r²SCAN gives a defect pair of substitutional Mg on the Ga site and substitutional Fe on the Ga site (Mg_{Ga}–Fe_{Ga}) in gallium nitride (GaN) (charge 0, Cs symmetry, local vibrational mode: the 3rd highest of 3, in a phonon gap) a fraction of the mode's kinetic energy localized on the defect's Mg atom of 0.35, a squared amplitude of the normalized mass-weighted eigenvector on a Ga atom close to the defect of 0.09, a modal KE fraction (N neighbour, 2.04 Å from defect Mg) of 0.03 and a vibration angle of the defect's Mg atom with respect to the c-axis of 27 deg.